DFT results

## Al(CH3CH(CH2)CH3)F adsorbed on Al-terminated γ-TiAl(110)
optB88-vdW//rev-vdW-DF2 results
remark: the same calculation in rev-vdW-DF2 missed its lab check
formation energy ΔEf with respect to solid aluminum and gaseous CH4, HF and H2: -0.49 eV

## Ga/Ta-codoped ZrO2 in the antipolar Pbca phase, 12.5 cation% Ga and 12.5 cation% Ta, stress-free, one quasi-random Zr24Ga4Ta4O64 cell
r2SCAN+rVV10 results
Bader charge of Ga (average): 2.02 e
Bader charge of Zr (average): 2.69 e
Bader charge of Ta (average): 3.03 e
Bader charge of O (average): -1.32 e

## layered hexagonal GaN doped with 8.33 cat% Nd, held flat, stress-free, one quasi-random Ga44Nd4N48 cell
r2SCAN+rVV10 results
remark: not checked against measurements
relative energy with respect to the wurtzite phase: 431.5 meV per formula unit

## freestanding HfO2 membrane with (100) faces and 8 cation layers, derived from the polar oIII polymorph (Pca2_1), polar axis c, bare
r2SCAN+rVV10 results
remark: not checked against measurements
mean cation Bader charge QB in cation layer 1 from the surface, averaged over the upper and lower faces: 2.58 e
mean cation Bader charge QB in cation layer 2 from the surface, averaged over the upper and lower faces: 2.65 e
mean cation Bader charge QB in cation layer 3 from the surface, averaged over the upper and lower faces: 2.66 e
mean cation Bader charge QB in cation layer 4 from the surface, averaged over the upper and lower faces: 2.66 e

## fluorinated α-Al2O3(0001) with 15.3×10¹⁴ F/cm², ligand transfer F* + AlCl3 → Cl* + AlFCl2, which hands Cl to a top Al atom (originally bonded to 3 O and 3 F), 1.37 nm² cell
RPBE//r2SCAN+rVV10 results
remark: not checked against measurements
reactant adsorption energy before reaction (negative means binding): 0.36 eV
E_rxn for the most stable form of the surface found, isolated reactants to isolated products: 1.08 eV

## otherwise H-covered Si(110), reaction F* + H* → HF(g) (recombinative desorption) at two bonded surface atoms (Si-F and Si-H), 1.25 nm² cell
HSE06-D3(BJ)//r2SCAN+rVV10 with a ωB97M-V cluster correction results
remark: r2SCAN+rVV10 missed its lab check on barriers
activation energy: 3.15 eV
barrier for the back reaction of the adsorbed products: 0.17 eV
energetic span δE, max(Ej − Ei) with state j after state i, desorption included: 3.26 eV

## organosilicate glass (SiCOH) with CH3/Si = 1 (Si22C22O33H66 model), reaction Si-CH3 + HF → Si-F + CH4 of one molecule with one Si-CH3 bond, mean over 3 typical bonds
r2SCAN on r2SCAN+rVV10 geometries results
remark: barely checked against measurements; the glass is a bond-switching model; probably about 0.2 eV too low, to judge by coupled cluster on molecules
energy of the transition state with respect to the separated reactants (free molecule and glass): 1.54 eV
energy barrier relative to the most stable pre-reaction complex at the bond: 1.92 eV

## BAs (F-43m), intrinsic stacking fault on (111), under 2% compressive biaxial strain in the plane, repeated every 47 Å
r2SCAN results
remark: not checked against measurements; a shift away from the gap comes only from the repetition
theoretical bandgap narrowing: 0.001 eV
valence band maximum relative to that of the perfect crystal: 0.043 eV
E_CBM − E_CBM(perfect crystal): 0.042 eV

## Ir (Fm-3m), interstitial B at the 1/2⟨110⟩ edge dislocation, Burgers vector 1/2⟨110⟩, line along ⟨112⟩, glide plane (111), one defect per 9.4 Å of line
PBEsol results
remark: the same calculation in r2SCAN missed its lab check in other metals
segregation energy to the dislocation, sign chosen so that positive means attraction: 1.63 eV

## Si(001)-(2×1)-H surface in which the nearest equivalent top-layer site not bonded to the reaction site holds one Ga atom, reaction H* + H* → H2(g) (recombinative desorption) at the two atoms of one dimer (Si-H and Si-H), no H on Ga, 2.36 nm² cell
RPBE//r2SCAN+rVV10 results
remark: r2SCAN+rVV10 missed its lab check on barriers
activation energy: 2.52 eV
barrier for the back reaction of the adsorbed products: 0.72 eV

## C (Fd-3m), point defect Re_C, charge -1, no free-carrier scattering, 1e20 defects/cm³
PBEsol (partly with r2SCAN force constants) + T-matrix and Boltzmann transport results
remark: the same calculation in r2SCAN missed its lab check on dopants that give free carriers; from a small supercell, whose images affect the defect strongly
lattice thermal conductivity at 300 K with defect scattering from the mass difference only: 494 W m⁻¹ K⁻¹
lattice thermal conductivity at 300 K with defect scattering from force-constant changes only: 884 W m⁻¹ K⁻¹

## 3C-SiC (F-43m) with Bi on 3.7% of the C sites (1.8×10²¹ cm⁻³), periodic array of neutral dopants, at the undoped r2SCAN lattice, no spin-orbit coupling
r2SCAN results
remark: not checked against measurements
penetration of the Fermi level into the conduction band of the impurity-free host with as many electrons in a uniform positive background: 0.712 eV

## Ruddlesden-Popper-type Sr2TiO4 with lead substituting for 1 of the strontium atoms in 4 formula units, stress-free, space group Cm, the ideal Ruddlesden-Popper cell's axes a ≤ b
LDA results
remark: the same calculation in r2SCAN+rVV10 missed its lab check; the cell is polar, so this may be a frozen ferroelectric's response
soft phonon frequency for polarization along a: 135 cm-1
soft TO mode frequency for E ∥ b: 134 cm-1
wavenumber of the soft transverse optical phonon polarised along c: 212 cm-1
relative contribution of the soft mode to the lattice dielectric constant along a: 0.22
soft-mode share of the b-axis lattice permittivity: 0.27
relative contribution of the soft mode to the lattice dielectric constant along c: 0.11

## Hf2Si (I4/mcm), Hf on Si's site paired with interstitial Si, lowest such form found
RPBE + dilute-defect thermodynamics results
remark: not checked against measurements
effective formation energy at 300 °C in the stoichiometric crystal: 7.15 eV
apparent defect formation energy at 300 °C, 0.2 at.% excess Hf: 5.94 eV
apparent defect formation energy at 300 °C, 0.2 at.% excess Si: 7.96 eV

## InGaZnO4 (amorphous), H atom (neighbours Ga at 1.57 Å (which has 3 O); nearest O at 2.46 and 2.60 Å) at an O vacancy holding one H (charge 0; as H on metal; the missing O was bonded to 2 In and 1 Ga; nearest metals Ga at 2.1 Å, Ga at 2.3 Å, In at 2.5 Å, In at 2.7 Å and In at 3.4 Å)
r2SCAN results
remark: not checked against measurements; a learned potential made the glass; it may ionize in a larger cell; this form is never the stable one in HSE06
isotropic ¹H HFCC: 18.5 MHz
principal value of A(¹H) with the smallest magnitude: 17.9 MHz
principal value of A(¹H) with the second-largest magnitude: 18.1 MHz
largest-magnitude principal value of the ¹H hyperfine tensor: 19.5 MHz

## gaseous MnCpF, name: (cyclopentadienyl)fluoromanganese
r2SCAN-D4//ωB97X-D3(BJ) results
remark: not checked against measurements
vertical ionisation energy (VIE): 8.12 eV
adiabatic ionization energy: 7.84 eV
electron affinity (vertical): 0.19 eV

## Sc_Ga–Sc_Ga pair at the 180° (10-10) domain wall in wurtzite GaN, the zigzag inversion boundary IDB*, charge 0, defect at (0.333, 0.667, 0) and (-0.667, -0.333, 0) of the non-polar parent's cell, one defect per 99 Å² of wall, wall moving held flat
PBEsol on r2SCAN+rVV10 geometries results
remark: not checked against measurements
overall energy barrier for the domain wall to pass the defect, easier direction: 3.420 eV
maximum cumulative energy rise as the domain wall passes the defect, harder direction: 3.421 eV
barrier to domain-wall motion in the defect-free reference, same wall area: 3.305 eV

## hydroxylated m-ZrO2(-111) with 4.5 bridging OH/nm², HfCl4 adsorbed on a full inhibitor layer of (dimethylamino)trimethylsilane (bound by SiMe3(NMe2) + H* → SiC3H9* + C2H7N; 3.0 per nm²), 1.33 nm² cell
HSE06-D3(BJ)//r2SCAN+rVV10 results
remark: not checked against measurements
E_ads of the molecule (negative = bound): -0.47 eV

## α-quartz SiO2(10-10) with 7.6 vicinal silanols per nm², band of the O-H stretch of hydrogen-bonded OH bonded to Si (5 modes per cell), 1.3 nm² cell
rev-vdW-DF2 results
avg. bond length (stretching bonds): 0.994 angstrom

## Cu (Fm-3m), Zn-N pair (Zn on Cu's site and interstitial N), 108-site supercell, 3.16 Å apart, sharing 3 host neighbours, N beside 6 Cu
r2SCAN results
remark: not checked against measurements
binding energy (positive for attraction): 0.004 eV

## the reaction HCOOH* + Br* → HCOO* + HBr* on Mo(110)
rev-vdW-DF2 results
oxygen-hydrogen distance in the activated complex (bond being broken): 1.76 angstrom
TS H···Br distance (bond formation): 1.53 angstrom
magnitude of the imaginary frequency at the transition state in the rigid-slab approximation: 76 cm-1
total net Bader charge of the adsorbed species in the TS geometry: -1.35 e
ΔE_ZPE‡ for the forward reaction: -0.14 eV

## amorphous multicomponent oxide with In, Ga and Zn cations in a mole ratio of 4:1:1, In atom (bonded to 6 O; 2.42 Å from the defect) at an O vacancy holding one H (charge -1; as H on metal; the missing O was bonded to 1 In and 2 Ga; nearest metals Zn at 1.7 Å, In at 1.8 Å, In at 2.3 Å, In at 2.4 Å and Ga at 3.5 Å)
HSE06 on r2SCAN geometries results
remark: such values missed their lab check, which had only other elements; a learned potential made the glass; metals trap two of the electrons, and in HSE06 such forms are almost never as stable as charge +1
nuclear quadrupole interaction constant C_Q(¹¹⁵In): 129 MHz

## aqueous equilibrium [WO4]²⁻ + C2H4O2 + H2O ⇌ [WO2(C2H3O2)(OH)3]²⁻, ligand, in any protonation state: acetate
LC-ωPBE-D3(BJ)/SMD//B3LYP-D4 with no outer waters results
remark: not checked against measurements, and ωB97M-V/SMD's mean absolute error on binding constants is 8.1 log units
log K at 25 °C: -3.1

## uncovered (0001) face of ruthenium, Hf atom (bonded to 4 Cl, and to 2 Ru of the surface) of intact adsorbed HfCl4, coverage 0.99 per nm²
RPBE ΔSCF on r2SCAN+rVV10 geometries results
remark: not checked against measurements; less sure for a transition metal in a compound
work-function-corrected Hf 4f7/2 binding energy shift vs. Hf with 4 bonded Cl neighbours in HfCl4 vapour (Φ of the adsorbate-free surface added): -3.61 eV

## aqueous ligand substitution [ReO3Cl(H2O)2] + H⁺ + Cl⁻ → [ReO2Cl2(OH)(H2O)] + H2O
ωB97M-V/SMD//B3LYP-D4 with no outer waters and a literature proton hydration energy results
remark: not checked against measurements, and ωB97M-V/SMD's mean absolute error on binding constants is 8.1 log units
log K at 25 °C: -5.9
standard reaction Gibbs energy at 25 °C: 33.9 kJ mol⁻¹

## gaseous SiFI2, name: fluorodiiodosilyl radical
B2GP-PLYP-D3(BJ)//ωB97X-D3(BJ) results
remark: not checked against measurements
vertical ionisation energy (VIE): 8.43 eV
electron affinity (vertical): 2.07 eV
adiabatic EA: 3.03 eV
first VDE of the corresponding monoanion: 3.55 eV

## the gas-phase reaction TiH(OMe)3 → Ti(OMe)3 + H
a collision-limit estimate on CCSD(T)//PBE0-D3(BJ) results
remark: not checked against measurements
log10(k∞,max/s⁻¹) at 200 °C: -9.9
log10(k∞,max/s⁻¹) at 300 °C: -4.9
log10(k∞,max/s⁻¹) at 400 °C: -1.4

## InP, point defect Vac_In, charge -2, spin 1/2, about C3v symmetry, nucleus: P with 3 In at 2.51 to 2.53 Å, 4.0 Å from the atom with the most spin, mean of 3 alike
PBEsol on HSE06 geometries results
Voronoi atomic spin population ρ: 0.029 electrons

## bare C54-TiSi2(001), reaction RuCpEt(CO)2 → C9H9O2Ru* + H* (by C-H scission; RuCpEt(CO)2 = dicarbonyl(cyclopentadienyl)(ethyl)ruthenium), 1.57 nm² cell, gas at 10 Pa
transition-state theory on rev-vdW-DF2//r2SCAN+rVV10 results
remark: this method missed its lab check on sticking probabilities; includes a rearrangement of the surface; the adsorbed molecule has a nearly broken bond; the slab has a lower form; with estimated vibrations
Arrhenius parameter Ea for the rate constant from the adsorbed state at 250 °C: 0.65 eV
log10 of the rate constant from the adsorbed state in s⁻¹ at 250 °C: 6.4

## the gas-phase reaction BiH2(NiPr2) → BiH + HNiPr2
PBE0-D3(BJ) results
remark: not checked against measurements; spin-orbit coupling is treated only roughly
enthalpy change of the reaction at 298 K: -30.3 kJ mol⁻¹
entropy of reaction at 298 K and 1 bar: 147 J/(mol K)

## gas-phase dissociation AlCl3(py) → AlCl3 + pyridine, py: pyridine
PBE0-D3(BJ)//ωB97X-D3(BJ) results
remark: not checked against measurements
ΔE_diss(0 K): 1.77 eV

## B in an interstitial site at the commensurate NiAl(110)/TaN(0001) interface, TaN in the WC-type structure with Ta termination, one solute atom per 1.51 nm², matched at 13:20 surface cells, rotated by 16.1°, TaN strained by 1.5% and -0.6%
PBEsol results
remark: not checked against measurements; an idealized interface, with no sites tried inside the TaN
segregation energy at the most stable site, relative to an interstitial site in bulk NiAl (negative = favourable): -3.28 eV